Computed values

According to DFT (r2SCAN), decohesion at a (111) layer of gold atoms substituting for iridium in iridium (Ir) [Fm-3m] (Au at the cleaved surface after relaxation, Au areal density 3.91 nm⁻², i.e. 1 per 4 in-plane primitive cells, uncharged cell, interlayer spacing 2.22 Å at the cut) has a Bader charge of Au of -0.11 e, a shortest Au-Ir distance of 2.744 Å and a height of Au above the outermost host atom of 0.38 Å.

According to DFT (r2SCAN), an O atom (bonded to 3 In and 1 Ga; 2.75 Å from the defect) at an O vacancy holding two H (charge +2; as one H on metal and a hydroxyl; the missing O was bonded to 2 Ga; nearest metals Ga at 1.8 Å, Ga at 2.0 Å, Ga at 2.7 Å, In at 3.3 Å and In at 3.5 Å) in amorphous In-Ga oxide (In:Ga = 1:2) (remark: such values missed their lab check; a learned potential made the glass) has a quadrupole coupling C_Q of ¹⁷O of 3.46 MHz and a field-gradient asymmetry η of 0.32.